Calculated properties

PBE0-D3(BJ) gives the gas-phase reaction Cd(OH) → Cd + OH a Cd-O distance to the leaving ligand in the reactant of 2.042 Å, a total Wiberg-Mayer bond order to the leaving ligand of 0.54, a relaxed force constant of the bond that breaks of 197 N/m, a Bader charge on the leaving ligand in the reactant of -0.58 e and an electronic dissociation energy to unrelaxed fragments of 141 kJ/mol. r2SCAN on r2SCAN+rVV10 geometries gives an O atom (in C13H17HfO; bonded to C and Hf; accepting 2 H bonds from O) of the adsorbed product of the step O-H* + Hf(MeCp)2Me(OMe) → O-Hf(MeCp)2(OMe)* + CH4 on α-cristobalite SiO<sub>2</sub>(101) with 4.9 Q³ silanols/nm² (coverage 0.61 per nm²) (remark: the product may have lower forms) a Bader charge of O (ground state) of -1.23 e, a Bader charge of O (with the core hole, counting its charge) of -0.72 e and an adsorbate's gain of Bader electrons with the core hole (which overstates the charge transfer) of 0.12. HSE06 on r2SCAN geometries gives an O atom (bonded to 3 Ga; 3.40 Å from the defect) at an O vacancy holding one H (charge +1; as H on metal; the missing O was bonded to 3 Ga; nearest metals Ga at 1.7 Å, Ga at 1.9 Å, Ga at 2.1 Å, Ga at 3.3 Å and Ga at 3.4 Å) in amorphous form of Ga<sub>2</sub>O<sub>3</sub> (remark: such values missed their lab check; a learned potential made the glass) a quadrupole coupling C_Q of ¹⁷O of 5.55 MHz. r2SCAN with semicore states predicts that an O atom (bonded to 4 In at 2.12 to 2.25 Å) in amorphous form of In<sub>2</sub>O<sub>3</sub> (defect-free, quenched sample 1) (remark: such values missed their lab check; a learned potential made the glass) has a quadrupole coupling C_Q of ¹⁷O of -2.44 MHz. RPBE predicts that Ti self-diffusion along the (11-21)[1-100] symmetric tilt grain boundary in hcp Ti (remark: the same calculation in r2SCAN missed its lab check; not relaxed in its magnetic state) has a formation energy of the Ti self-interstitial of 1.91 eV. rev-vdW-DF2 gives Ni in place of one Nb atom 4.1 Å below the Si-terminated NbSi2(10-12) surface (remark: this method missed its lab check on pure metals) a substitution energy (Ni taken from ferromagnetic solid Ni, Nb returned to solid Nb) of 2.36 eV. optB88-vdW//rev-vdW-DF2 predicts that CO adsorbed on the Ir(111) surface precovered with 4.8 × 10^14 CH<sub>3</sub>C/cm² (1.03 nm² cell) (remark: the same calculation in rev-vdW-DF2 missed its lab check on clean surfaces) has an adsorption energy (negative if bound) of -2.00 eV and a change in adsorption energy from the clean surface (positive if weaker) of 0.13 eV. scalar-relativistic Hartree-Fock gives an isolated pair of neutral Na and Si atoms (lowest electronic state found, relative to the separate atoms) (remark: not checked against measurements) an interaction energy (0.35 Å apart) of 1027.2 eV, an interaction energy (0.4 Å apart) of 742.9 eV, an interaction energy (0.45 Å apart) of 560.2 eV, an interaction energy (0.5 Å apart) of 439.4 eV, an interaction energy (0.6 Å apart) of 277.0 eV and an interaction energy (0.7 Å apart) of 160.9 eV.